Calculated properties

C10H15Br2Cl3O (P21) was studied in r²SCAN+rVV10, where its nearest neighbours (H–O) equals 0.97 Å, its nearest neighbours (C–H) equals 1.08 Å, its nearest neighbours (C–C) equals 1.33 Å, its nearest neighbours (C–Cl) equals 1.74 Å and its nearest neighbours (C–Br) equals 1.97 Å.

Within r2SCAN, CdCe2Pd2 (P4/mbm) is found to have a nearest neighbours (Pd–Pd) of 2.85 Å, a nearest neighbours (Ce–Pd) of 2.92 Å and a nearest neighbours (Pd–Cd) of 3.07 Å.

Within r2SCAN, AlBiMg6 (Amm2) is found to have a nearest neighbours (Mg–Al) of 3.01 Å, a nearest neighbours (Mg–Mg) of 3.07 Å and a nearest neighbours (Mg–Bi) of 3.13 Å.

InBrCl2 (P-1) was studied in r²SCAN+rVV10, where its nearest neighbours (In–Cl) equals 2.54 Å and its nearest neighbours (In–Br) equals 2.67 Å.

As2Au3Cs2K (R-3m) was studied in r²SCAN+rVV10, where its nearest neighbours (Au–As) equals 2.49 Å, its nearest neighbours (Cs–As) equals 3.49 Å and its nearest neighbours (K–Au) equals 3.95 Å.

Within r2SCAN, BiIn7Mg4 (C2/m) is found to have a nearest neighbours (Mg–In) of 3.07 Å, a nearest neighbours (In–In) of 3.11 Å and a nearest neighbours (In–Bi) of 3.15 Å.

CuGe4Te5 (I4/mmm) was studied in r²SCAN+rVV10, where its nearest neighbours (Cu–Te) equals 2.76 Å and its nearest neighbours (Ge–Te) equals 2.85 Å.

BaSrMg2 (P4/mmm) was studied in r2SCAN, where its nearest neighbours (Ba–Mg) equals 3.71 Å and its nearest neighbours (Sr–Mg) equals 3.71 Å.